First-principles data

Fe2Si7GeAs3P5 (space group P1, triclinic)
functional: HSE06
median photon energy of the optical transitions: 4.715 eV

ZnSe (space group R3m)
functional: r²SCAN
calculated E_gap: 1.9 eV
experiment: ZnSe (F-43m): band gap 2.67 eV (300 K, direct)

MoPd2 (space group I4/mmm, tetragonal), copper at the palladium position (Cu_Pd), 1 out of 18
functional: PBEsol
substitution energy: 0.5 eV

Ge3ZnO4 (space group Pm, monoclinic)
functional: DD-RSH-CAM
calculated E_gap: 2.3 eV

CdAs2 (space group P21/c, monoclinic), (001) slab, thickness t = 4.1 Å
functional: r²SCAN
⟨d_NN⟩: 2.421 angstrom
film thickness (nucleus to nucleus): 3.862 angstrom
smallest interatomic separation: 2.286 angstrom

FeRh2Al3 (space group P4/mmm, tetragonal), (101) slab, thickness t = 8.3 Å
functional: r²SCAN
remark: doubtful: it includes the strain energy of another functional's geometry
E_surf: 2.5 J m-2

Fe2PtPdNi2 (space group P4/mmm, tetragonal)
functional: LDA
remark: doubtful: it includes the strain energy of another functional's geometry
formation enthalpy: 0.0 eV/atom

tetragonal Rb2KInF6
functional: DD-PBE0
calculated width of the largest electronic gap close to E_F: 11.19 eV
calculated highest occupied to lowest unoccupied eigenvalue gap: 11.19 eV

MgCdZn2O4 (space group I-4, tetragonal), neutral zinc vacancy (V_Zn) (site 1 of 2), 32 atoms per supercell, pure elements as reference
functional: HSE06
defect formation energy: 6.3 eV

SrCa2O3 (space group P-3m1)
functional: N12-SX
calculated width of the largest electronic gap close to E_F: 5.045 eV
calculated highest occupied to lowest unoccupied eigenvalue gap: 5.045 eV

SnGeSi (space group P-3m1, trigonal), neutral tin-on-silicon antisite (Sn_Si), 24 atoms per supercell, pure elements as reference
functional: PET-OMat-S (machine-learned potential)
defect formation energy: 0.0 eV

Ti2WGe2 (space group P4/mbm, tetragonal), hafnium at the titanium position (Hf_Ti), 1 out of 12
functional: r²SCAN
cell length a: 6.647 angstrom
length of lattice vector c: 3.541 angstrom
⟨d_NN⟩ (dopant site, 6-fold coordination): 2.706 angstrom
change in average atomic volume: 1.086 %